P4 Sr3 (Fdd2, orthorhombic) by r²SCAN+rVV10 -> E(VB) − E(VB−1) 0.00 eV
C2H14B2N2 (P2_1/c, monoclinic) by r²SCAN+rVV10 -> E(VB) − E(VB−1) 0.00 eV
MgSn3Br2Cl6 (C2/m) by r²SCAN+rVV10 -> E(VB) − E(VB−1) 0.45 eV
GaPO4·H2O (C2/c, monoclinic) by DFT-r2SCAN -> E(VB) − E(VB−1) 0.18 eV
K1 P1 Sr1 (Pnma, orthorhombic) by r²SCAN+rVV10 -> E(VB) − E(VB−1) 0.00 eV
V4Rh5Sb5 (I-4) by DFT-r2SCAN -> E(VB) − E(VB−1) 0.05 eV
MgB4O5(OH)4·7H2O (P-1, triclinic) by r²SCAN+rVV10 -> E(VB) − E(VB−1) 0.00 eV
Mo4 Na5 O16 Y1 (I4_1/a, tetragonal) by DFT-r2SCAN -> E(VB) − E(VB−1) 0.00 eV
Li2 O25 U4 W4 (C2/c, monoclinic) by DFT-r2SCAN -> E(VB) − E(VB−1) 0.00 eV
hexagonal perovskite CsCdCl3 by r²SCAN+rVV10 -> E(VB) − E(VB−1) 0.00 eV
ordered Rb0.25K0.75Br (Cmmm, orthorhombic) by r²SCAN+rVV10 -> E(VB) − E(VB−1) 0.00 eV
Hf1 O3 Sr1 (P4mm, tetragonal) by DFT-r2SCAN -> E(VB) − E(VB−1) 0.00 eV
Bi1 Cl6 H1 K2 (P1, triclinic) by r²SCAN+rVV10 -> E(VB) − E(VB−1) 0.43 eV
Cs1 Hf1 P1 S5 (P-1, triclinic) by r²SCAN+rVV10 -> E(VB) − E(VB−1) 0.05 eV
Na3Ca2PaTe6 (C2/m) by r²SCAN+rVV10 -> E(VB) − E(VB−1) 0.00 eV
H1 Se2 V1 (R3m, rhombohedral) by r²SCAN+rVV10 -> E(VB) − E(VB−1) 0.49 eV
Sr6N3H2Br (P-3m1) by DFT-r2SCAN -> E(VB) − E(VB−1) 0.00 eV
Li2 Rb2 Se4 Ti1 (P4_2/mcm, tetragonal) by r²SCAN+rVV10 -> E(VB) − E(VB−1) 0.38 eV
hexagonal La2O2S by DFT-r2SCAN -> E(VB) − E(VB−1) 0.00 eV
K1 La1 Li2 Sb2 (P-3m1, trigonal) by r²SCAN+rVV10 -> E(VB) − E(VB−1) 0.00 eV
Ba1 La7 Mg5 Nb3 O24 (P1, triclinic) by DFT-r2SCAN -> E(VB) − E(VB−1) 0.11 eV
Cd2 Cs2 S4 Sr1 (C2/m, monoclinic) by r²SCAN+rVV10 -> E(VB) − E(VB−1) 0.00 eV
Ba3 Br2 O5 Sc2 (I4/mmm, tetragonal) by r²SCAN+rVV10 -> E(VB) − E(VB−1) 0.00 eV
Hf2 Pd4 Sb4 Zr1 (I-42m, tetragonal) by DFT-r2SCAN -> E(VB) − E(VB−1) 0.00 eV
Br1 F4 Fr5 (C2/m, monoclinic) by r²SCAN+rVV10 -> E(VB) − E(VB−1) 0.22 eV
As1 La3 O7 (C2/m, monoclinic) by DFT-r2SCAN -> E(VB) − E(VB−1) 0.00 eV
C2 La1 Li1 N4 (P2_1/m, monoclinic) by DFT-r2SCAN -> E(VB) − E(VB−1) 0.12 eV
C14H17NO5 (P2_1, monoclinic) by r²SCAN+rVV10 -> E(VB) − E(VB−1) 0.00 eV
Na2Ni3Se4 (Fmmm) by DFT-r2SCAN -> E(VB) − E(VB−1) 0.55 eV
CaSF (I4/mmm) by DFT-r2SCAN -> E(VB) − E(VB−1) 0.00 eV
MgAl2O4 spinel (Fd-3m) by DFT-r2SCAN -> E(VB) − E(VB−1) 0.00 eV
K1 O12 Sb3 Sr4 (Im-3m, cubic) by DFT-r2SCAN -> E(VB) − E(VB−1) 0.00 eV